Simulation summary

H interstitial near the SiO2–Si(111) interface, 5.2 Å from interface 1 in a-SiO2, bonded to 1 H for q = +1 and to 1 H for q = -1 by DFT (r2SCAN) (remark: one site in one model; its rebonding leaves an atom further out short of a bond; the defect moves or rebonds away from this site; the same calculation in HSE06 missed its lab check) -> transition level above valence band of Si (0/-1) 0.73 eV
an O vacancy near the interface of HfO2/SiO2 on Si(110), 1.2 Å into the amorphous SiO2 from interface 1, the upper (110) face of Si against SiO2, at a site bonded to 2 Si by HISS (remark: one site in one model; one charge is only metastable; a charge may be bound only by the small cell; the same calculation in HSE06 missed its lab check) -> transition level above valence band of Si (-1/-2) 2.19 eV